With DFT-HSE06, we obtain for monoclinic Ag₂CO₃ (7.5 GPa) a lowest q = 0 optical phonon frequency ν_opt (minus sign if imaginary) of 22.43 1/cm.